DFT results

1. N occupying the oxygen site in underdense a-InGaZnO4 (ρ = 4.75 g cm⁻³), O site with d(O–Ga) = 1.82 Å and d(O–In) = 2.07, 2.17 Å in the defect-free cell: HSE06 (relaxed in HSE06) (remark: a learned potential made the glass; not checked against measurements, and a related check on crystals missed; one site in one model) reaction energy ΔE for V_O (charge 0) + ½N2 → filled site (charge -1) with EF at the conduction band minimum (negative if favourable) 0.88 eV, reaction energy ΔE for V_O (charge +2) + ½N2 → filled site (charge -1) with EF at the conduction band minimum (negative if favourable) -1.16 eV